{"compound": "In2B4NSb5", "space_group": "P3m1", "method": "LDA", "DOS near EF (about ±0.4 eV) [states/eV per atom]": 0.280}
{"compound": "HfTi5C3N3", "space_group": "Pm", "system": "under +4.5% shear between [001] and [010]", "method": "PW91", "DOS near EF (about ±0.4 eV) [states/eV per atom]": 0.322}